First-principles data

Formula; Symmetry; Case; Theory; Density of states N(E) averaged over approximately EF ± 0.2 eV [states/eV per atom]
Zr6In2N; Fm-3m; (111) surface, 10.3 Å film; optPBE-vdW; 1.451
MgLa2N2; I4/mmm; -; r²SCAN+SOC; 0.339
orthorhombic Mo2TaTi; No. 63; (001) facet, 6.7 Å film; DFT-PBEsol; 1.043
hexagonal O3Re; No. 191; (10-10) facet, 6.2 Å film; HSE12s+SOC; 0.164